Task: estimate the r2SCAN meta-GGA result for Cu3Sn4 (R-3m).
Answer: plasma energy ħω_p 7.32 eV, square root of the mean-square Fermi velocity 11.1 ×10⁵ m/s, ρ·λ 10.7 ×10⁻¹⁶ Ω m², lowest Drude plasma frequency 6.99 eV, max. plasma freq. 7.48 eV and ρλ along the most favorable axis 10.2 ×10⁻¹⁶ Ω m²

Q: What does r2SCAN meta-GGA give for Y2RhAgGa4 (No. 38)?
A: The plasma energy ħω_p is 3.87 eV, the square root of the mean-square Fermi velocity is 5.22 ×10⁵ m/s, the ρ·λ is 17.8 ×10⁻¹⁶ Ω m², the lowest Drude plasma frequency is 3.41 eV, the max. plasma freq. is 4.46 eV and the ρλ along the most favorable axis is 13.5 ×10⁻¹⁶ Ω m².

Q: What does r2SCAN meta-GGA give for La2MgAu4Si3 (No. 115)?
A: The plasma energy ħω_p is 4.26 eV, the square root of the mean-square Fermi velocity is 6.36 ×10⁵ m/s, the ρ·λ is 18.4 ×10⁻¹⁶ Ω m², the lowest Drude plasma frequency is 3.94 eV, the max. plasma freq. is 4.41 eV and the ρλ along the most favorable axis is 16.4 ×10⁻¹⁶ Ω m².

Q: What does r2SCAN+rVV10 give for La2SeCl2 (No. 166)?
A: The plasma energy ħω_p is 3.28 eV, the square root of the mean-square Fermi velocity is 5.28 ×10⁵ m/s, the ρ·λ is 25.3 ×10⁻¹⁶ Ω m², the lowest Drude plasma frequency is 0.31 eV, the max. plasma freq. is 4.01 eV and the ρλ along the most favorable axis is 16.9 ×10⁻¹⁶ Ω m².

Task: estimate the r2SCAN meta-GGA result for Zr3Nb2Ir3 (No. 193).
Answer: plasma energy ħω_p 3.40 eV, square root of the mean-square Fermi velocity 3.09 ×10⁵ m/s, ρ·λ 14.9 ×10⁻¹⁶ Ω m², lowest Drude plasma frequency 2.45 eV, max. plasma freq. 4.76 eV and ρλ along the most favorable axis 8.12 ×10⁻¹⁶ Ω m²

Q: What does r2SCAN meta-GGA give for PdPtCuSn (No. 119)?
A: The plasma energy ħω_p is 6.77 eV, the square root of the mean-square Fermi velocity is 9.18 ×10⁵ m/s, the ρ·λ is 10.6 ×10⁻¹⁶ Ω m², the lowest Drude plasma frequency is 5.79 eV, the max. plasma freq. is 8.39 eV and the ρλ along the most favorable axis is 7.28 ×10⁻¹⁶ Ω m².

Task: estimate the r2SCAN meta-GGA result for Au2Zn2Sn (No. 127).
Answer: plasma energy ħω_p 7.26 eV, square root of the mean-square Fermi velocity 10.0 ×10⁵ m/s, ρ·λ 10.0 ×10⁻¹⁶ Ω m², lowest Drude plasma frequency 7.16 eV, max. plasma freq. 7.46 eV and ρλ along the most favorable axis 8.93 ×10⁻¹⁶ Ω m²

Task: estimate the r2SCAN meta-GGA result for Eu3Rh4Al12 (No. 194).
Answer: plasma energy ħω_p 1.92 eV, square root of the mean-square Fermi velocity 2.21 ×10⁵ m/s, ρ·λ 38.7 ×10⁻¹⁶ Ω m², lowest Drude plasma frequency 1.20 eV, max. plasma freq. 2.19 eV and ρλ along the most favorable axis 30.8 ×10⁻¹⁶ Ω m²